Computed values

DFT-r2SCAN predicts that diffusion of Si through the fcc Rh lattice (remark: this method missed its lab check) has an Em of the substitutional Si–Rh vacancy pair of 1.15 eV. r2SCAN+rVV10 gives wurtzite Al0.86B0.14N(0001) sandwiched between short-circuited N-terminated MoN(0001) electrodes (film 8 cation planes thick, ordered alloy with zigzag chains of the rarer cation, NiAs-type MoN electrodes strained to fit it, ideal sharp interfaces, uniformly polarized single domain, first plane at the interface the polarization points away from) (remark: not checked against measurements; the electrode is strained by up to 6.4%; an electrode reconstructed) a DOS at the Fermi level in cation layer 7 of 0.00010 per eV per cation and a DOS at the Fermi level in cation layer 8 of 0.00075 per eV per cation. r2SCAN + T-matrix and Boltzmann transport predicts that the point defect Hf_Mg in periclase (magnesium oxide) (net charge +1, 1 unpaired e⁻, 1E20 defects/cc, free-carrier scattering omitted) (remark: this method missed its lab check on dopants that give free carriers; the defect's scattering is probably a little low; leaves out scattering by the defect's spin or reorientation) has a phononic thermal conductivity kph at 200 K of 43.6 W/m-K, a phononic thermal conductivity kph at 400 K of 26.5 W/m-K and a phononic thermal conductivity kph at 600 K of 18.4 W/m-K. a mean-field microkinetic model on optB88-vdW//rev-vdW-DF2 (worse than guessing on published processes) gives the thermal ALD cycle Ru(Me-amd)2(CO)2 / purge / O2 / purge for Ru on Ru(10-11) (doses: 10 Pa for 2 s then 100 Pa for 10 s, with 5 s purges, Me-amd: N,N'-dimethylacetamidinate) (remark: this model missed its lab check; the precursor already loosens a ligand as it lands; the model has no sink for the precursor's carbon, so any that stays limits growth; no sign that the precursor is stable; saturation is unsure, as dense layers rebuild the surface) an upper bound of the ALD temperature window, 50–400 °C scan of 400 °C. HSE06 on r2SCAN geometries gives a Zn atom (neighbours O at 1.90, 1.94 and 2.09 Å; H at 1.68 Å; nearest metal Zn at 3.04 Å; 1.68 Å from the defect) at an O vacancy holding one H (charge +1; as H on metal; the missing O was bonded to 1 Ga and 3 Zn; nearest metals Zn at 1.7 Å, Zn at 2.3 Å, Zn at 2.5 Å, Zn at 2.6 Å and Ga at 3.3 Å) in amorphous Ga-Zn oxide (Ga:Zn = 1:2) (remark: such values missed their lab check; a learned potential made the glass; includes a lasting rearrangement of the glass; the sign means little, as η is near 1) a zinc-67 quadrupolar coupling C_Q of -20.3 MHz and an asymmetry ηQ of the quadrupole coupling tensor of 0.96. r2SCAN+rVV10 predicts that polar orthorhombic (Pca21) HfO2 with Ba on 6.25% of the cation sites and Ta on 12.5% of the cation sites (stress-free, one quasi-random Hf26Ta4Ba2O64 cell, uniform polarization reversal with the polar and spacer layers swapping roles) has a cell volume per cation at the saddle point of 36.04 Å3 and a calculated energy gap (at the transition state) of 3.80 eV. HSE06//r2SCAN+rVV10 gives the reaction O(g) → O(surface) on Ge(110), with one H on each top Ge atom, after adsorbing 26.5 O per nm² (1.36 nm² cell) (remark: r2SCAN+rVV10 missed its lab check on metals; a rebuilt layer, which a real surface needn't reach) an average ΔE of reaction over the coverage range from zero to the present coverage of -5.18 eV. r2SCAN with HSE06 band edges + a polaron self-interaction correction gives Ca on Sc's site in ScAl7N8 (Cm) (an ordered alloy) (remark: the host's gap may be too narrow; this method missed its lab check) an acceptor ionization energy (0/-) of 1.70 eV and a (0/-) CTL below the CBM of 3.64 eV. DFT-HSE06 predicts that the point defect Cr_Ti in anatase titanium dioxide (I41/amd) (charge +1, spin 1/2, about Cs symmetry, nucleus: Cr with 6 O at 1.63 to 2.07 Å, part of the defect and with the most spin) (remark: transition-metal guests' couplings missed their lab check; the orbital term is left out, and may be large) has an A_iso(⁵³Cr) of 30.8 MHz and an anisotropic hyperfine constant b of ⁵³Cr (A∥ = a + 2b) of 27.3 MHz. DFT-HSE06 predicts that the point defect Sn_Zn in zinc-blende ZnS (ground-state structure at each charge state q) (remark: not checked against measurements) has a formation energy relative to the unstrained crystal at -1.5% hydrostatic volume strain, defect charge 0 of 158 meV, a formation energy relative to the unstrained crystal at +1.5% hydrostatic volume strain, defect charge 0 of -154 meV, a ΔE_form (-2% biaxial strain, (001) plane, q = 0) of 162 meV, a ΔE_form (+2% biaxial strain, (001) plane, q = 0) of -180 meV, a ΔE^f (q = 0, σ ∥ [110], ε = -1%) of 32 meV and a ΔE^f (q = 0, σ ∥ [110], ε = +1%) of -56 meV. ωB97M-V/SMD//B3LYP-D4 predicts that the transition state in the aqueous oxidation of the Ge-H bond of GeH3-H by ClO⁻ (3 further explicit waters, etchant at 1 mol/L, one-step oxidation; at this point: Ge-O forms, H-O forms, Ge-H breaks and O-Cl breaks) has a Wiberg bond index of the Ge–H bond to the leaving group of 0.62, an IAO net charge q(Ge) of the central atom of 0.41 e, an IAO charge q(H) of the leaving atom of 0.06 e and a Wiberg index of the developing Ge···O bond of 0.16. DFT-HSE06 predicts that Si on B's site in h-BN (P63/mmc) (at the measured lattice, charge 0, spin 1/2, about C3v symmetry) has a total net spin on boron atoms of 0.10 electrons, a total net spin on nitrogen atoms of 0.31 electrons and a total net spin on silicon atoms of 0.58 electrons. r2SCAN ΔSCF on r2SCAN+rVV10 geometries predicts that an O atom (bonded to C and In; accepting 2 H bonds from O) of intact adsorbed InMe2(OiPr) on α-cristobalite SiO2(101) surface with 4.9 single silanol groups per nm² (adsorbate coverage of 0.61 per nm²) (remark: not checked against measurements; at best metastable, as a reacted form is lower) has a core-level O 1s binding-energy shift (relative to O bonded to C and In in gaseous InMe2(OiPr)) of 0.82 eV, an initial-state part of the O 1s shift (relative to O bonded to C and In in gaseous InMe2(OiPr)) of 1.41 eV and a final-state (screening) part of the O 1s shift (relative to O bonded to C and In in gaseous InMe2(OiPr)) of -0.59 eV. r2SCAN+rVV10 gives initially bare amorphous Al2O3, after replacing 0.9 O per nm² by 2 Br each (1.11 nm² cell) (remark: a rebuilt layer, which a real surface needn't reach; one patch of a glass that a learned potential made) a q_Br from Bader charge analysis, averaged over added Br with 1 Al in the first coordination shell of -0.82 e and a d_Br-Al (avg.), added Br bound to 1 Al of 2.250 Å. DFT-r2SCAN gives an In atom (bonded to 6 O; 3.81 Å from the defect) at an O vacancy holding two H (charge +2; as one H on metal and a hydroxyl; the missing O was bonded to 2 In and 1 Ga; nearest metals Ga at 1.7 Å, In at 2.3 Å, In at 2.9 Å, In at 3.3 Å and Zn at 3.4 Å) in In-Ga-Zn oxide (amorphous, 3:1:1 metal atomic ratio) (remark: such values missed their lab check, which had only other elements; a learned potential made the glass; includes a lasting rearrangement of the glass) a ¹¹⁵In C_Q of -245 MHz and an asymmetry ηQ of the quadrupole coupling tensor of 0.86. DFT-r2SCAN gives Al on Hf's site next to Ti on Hf's site in monoclinic HfO2 (P21/c) (charge -1) a Bader charge on a single O atom at 3.0 Å from the defect centre, the higher of 2 distinct values there of -1.33 e, a ⟨q_Bader⟩ over 2 Hf atoms at 3.2 Å from the defect centre of 2.65 e, an atoms-in-molecules (AIM) charge of one oxygen atom 3.2 Å from the defect's center of -1.33 e, an atoms-in-molecules (AIM) charge of one oxygen atom 3.3 Å from the defect's center of -1.42 e, an atoms-in-molecules (AIM) charge of one oxygen atom 3.7 Å from the defect's center of -1.33 e and an atoms-in-molecules (AIM) charge of one oxygen atom 4.2 Å from the defect's center of -1.31 e. ωB97X-D3(BJ) gives the gas-phase protolysis WOF2I2 + HI → WOFI3 + HF a molar reaction entropy ΔrS at T = 298 K and p = 1 bar of 0.8 J/(mol K) and a zero-point vibrational energy contribution to the heat of reaction of 5.4 kJ mol⁻¹. transition-state theory on RPBE with rev-vdW-DF2's prefactor gives a lone Pt ad-atom directly on RuO2(110), with no layer in between (remark: the same calculation in r2SCAN+rVV10 missed its lab check on barriers; the slab's magnetism may be an artefact) a hop frequency per pathway in the second easiest direction at 25 °C of 9.5e-05 s⁻¹, a hop frequency per pathway in the second easiest direction at 100 °C of 0.19 s⁻¹, a hop frequency per pathway in the second easiest direction at 250 °C of 1100 s⁻¹ and a hop frequency per pathway in the second easiest direction at 400 °C of 130000 s⁻¹. r2SCAN+rVV10 gives the reaction Si-O + HF → Si-F + H-O of one molecule with one Si-O bond in amorphous Y2Si2O7 (at one 1.58 Å bond picked for a low transition state, with the attacked Si bonded to 4 O, and the leaving O to 1 Si and 2 Y at angles of 99° and 158° to the bond) (remark: a learned potential made the glass; other bonds change too; the molecule splits at another bond first; the attacked bond doesn't fully break) a ΔZPE of reaction (vs. free molecule + bare glass) of 0.11 eV. optB88-vdW//rev-vdW-DF2 predicts that CHCHCCHCHCHC adsorbed on the (010) surface of NiSi with mixed Ni/Si termination (lattice parameters b < a < c) (remark: the same calculation in rev-vdW-DF2 missed its lab check; the surface itself rearranges) has a formation energy with CH4(g) and H2(g) as reference states of 6.49 eV. r2SCAN molecular dynamics predicts that the recoil ejection of Cl from the surface of molybdenum (100) (clean starting surface, added chlorine coverage 7.6 nm⁻²) (PKA: outermost Cl with 2 Cl–Mo bonds to the surface, direction: outward normal, cell: 0.79 nm², temperature: 0 K) (remark: not checked against measurements) has an estimated outward translational energy of the desorbed Cl atom after a recoil of 4.761 eV of 0.21 eV and an estimated outward translational energy of the desorbed Cl atom after a recoil of 6.466 eV of 1.93 eV. r2SCAN+rVV10 gives an isolated W adatom on Cu(100) with 25% Ga in the top layer (remark: the adatom is metastable, as it's lower once it enters or rearranges the surface; functionals disagree on its spin; the added element's arrangement is assumed) a shortest distance to an Cu atom at the most stable adsorption site of 2.50 Å, a height above the topmost atom of the clean surface at the most stable adsorption site of 1.66 Å, a Bader charge at the preferred adsorption site of 0.21 e and an absolute Hirshfeld spin moment of the adatom at its most stable site of 3.18 μB. LAK on r2SCAN geometries predicts that an O atom (bonded to 3 Ga; 2.41 Å from the defect) at an O vacancy with one H 2.6 Å away (charge -1; as H on metal; the missing O was bonded to 4 Ga; the metals nearest to the vacant site are Ga at 1.5 Å, Ga at 1.8 Å, Ga at 2.3 Å, Ga at 2.3 Å and Ga at 3.3 Å) in Ga2O3 in the amorphous state (remark: such values missed their lab check; a learned potential made the glass; metals trap two of the electrons) has a NQCC C_Q for ¹⁷O of 5.36 MHz. DFT-r2SCAN gives the (Ge_In + Zn_In) complex in bixbyite indium oxide (Ia-3) (charge state 0, on the In site with 6 O neighbors at 2.18 Å and the In site with 6 O neighbors at 2.13–2.23 Å) an atoms-in-molecules (AIM) charge of one oxygen atom 1.3 Å from the defect's center of -1.28 e, an atoms-in-molecules (AIM) charge of one oxygen atom 1.4 Å from the defect's center of -1.29 e, an atoms-in-molecules (AIM) charge of one oxygen atom 2.5 Å from the defect's center of -1.29 e, a ⟨q_Bader⟩ over 3 O atoms at 2.7 Å from the defect centre of -1.28 e, a ⟨q_Bader⟩ over 2 In atoms at 2.8 Å from the defect centre of 1.93 e and an atoms-in-molecules (AIM) charge of one oxygen atom 3.0 Å from the defect's center of -1.28 e.